DFT results

wurtzite ZnO (P6<sub>3</sub>mc, hexagonal), Al<sub>Zn</sub>-V<sub>Zn</sub> complex, charge 0, spin 1/2, about C1 symmetry, nucleus: Zn with 4 O at 1.94 to 2.00 Å, 2.0 Å from the atom with the most spin
functional: DD-PBE0 on HSE06 geometries
quadrupole coupling eQVzz/h of ⁶⁷Zn: 17.7 MHz
net spin on the atom (in its Voronoi cell): 0.006 electrons